Computed values

According to hybrid DFT (HSE06), NbRh2 in Cmmm, orthorhombic has a calculated band gap of 0.00 eV.
At the DFT (PBEsol) level, PtLiAgSb in F-43m, cubic shows a formation energy of -0.37 eV/atom.
According to DFT (r2SCAN), MoV4 in P-1 has a volume of 13.7 Å³/atom.
At the PBEsol+SOC level, ordered Ba0.5Sr0.5AgP in P-3m1, trigonal (-2.4% biaxial strain in the (0001) plane) (remark: without LO-TO splitting) shows a highest zone-center phonon of 274 cm-1.